Computed values

## Ga₅Co₆Fe (Cmmm)
r²SCAN results
elastic constant (C44): 119 GPa
elastic constant (C55): 124 GPa
elastic constant (C66): 49.8 GPa

## C₁₀H₁₁ClO₃ (Cc)
r2SCAN+rVV10 results
electron mass (at 8° from a): 4.3 m_e
electron mass (at 8° from the normal to the ab plane): 26 m_e
electron mass (along b): 38 m_e

## Fe₃MnAs₄ (Pm)
r²SCAN results
shear modulus: 70.4 GPa
Young's modulus: 161 GPa
Poisson ratio: 0.14
density: 7.37 g/cm³
hydrostatic bulk modulus: 74.4 GPa
universal anisotropy index: 0.31

## Ba₆P₃Br₂Cl (P3̄m1)
r2SCAN+rVV10 results
energy above hull: 0.0 meV/atom
cohesive energy: 4.26 eV/atom
density: 4.26 g/cm³

## Pt₄PdNi₅ (P4/mmm)
r²SCAN results
shear modulus: 94.5 GPa
Young's modulus: 248 GPa
Poisson ratio: 0.31
density: 15 g/cm³
hydrostatic bulk modulus: 222 GPa
universal anisotropy index: 0.60

## CsCmMo₂O₈ (Pccm)
r2SCAN shifted to the HSE06 gap results
refractive index at long wavelengths: 1.97
electronic permittivity: 3.87
refractive index at 589 nm: 2.01
birefringence at long wavelengths: 0.038
birefringence at 589 nm: 0.042
Abbe number: 31

## NaTl2HoI6 (R3)
r2SCAN+rVV10 results
formation energy: -1.20 eV/atom

## Al₃Pt₂MgLa₂ (Cm)
r²SCAN results
resistivity times mean free path along worst axis: 24.6 ×10⁻¹⁶ Ω m²

## Sc(H₂PO₄)₃ (scandium dihydrogen phosphate) (R3c)
r²SCAN results
nearest neighbours (H–O): 0.98 Å
nearest neighbours (P–O): 1.49 Å
nearest neighbours (Sc–O): 2.07 Å

## Pd4Te (P-421c)
r²SCAN results
absorption of a small sphere in water (400 to 700 nm): 19 μm²/μm³
absorption of a small sphere in water (700 to 1350 nm): 5.6 μm²/μm³

## Nb₂BaLiO₆F (I4̄m2)
r²SCAN results
field gradient Vzz (F): 2.59 ×10²¹ V/m²
field gradient's asymmetry (F): 0.00

## β-boron suboxide
r2SCAN shifted to the HSE06 gap results
refractive index at long wavelengths: 2.37
electronic permittivity: 5.62
refractive index at 589 nm: 2.43
birefringence at long wavelengths: 0.087
birefringence at 589 nm: 0.103
Abbe number: 32

## Ga₆V₅Ta (P2/m)
r²SCAN results
mean Bader charge (Ta): 0.43 e
mean Bader charge (V): 0.67 e
mean Bader charge (Ga): -0.63 e

## AuVNb₂N (P4/mmm)
r²SCAN results
states at the Fermi level: 0.83 per eV per atom

## Y3Pd4In7 (C2/m)
r²SCAN results
electrons per atom (filled shells, Y 4d): 1.9
band centre from the Fermi level (filled shells, Y 4d): -2.19 eV
electrons per atom (filled shells, Pd 4d): 9.3
band centre from the Fermi level (filled shells, Pd 4d): -3.31 eV
electrons per atom (filled shells, In 5s): 1.1
band centre from the Fermi level (filled shells, In 5s): -5.96 eV

## C₄H₄AgF₄N₂NbO (Cmce)
r2SCAN+rVV10 results
remark: elastically unstable
elastic constant (C44): 10.6 GPa
elastic constant (C55): 5.0 GPa
elastic constant (C66): -1.1 GPa